DFT-r2SCAN gives Pb5Hg2Pd4Se5 (P4/mmm) a cell volume per atom of 24.5 Å^3/atom.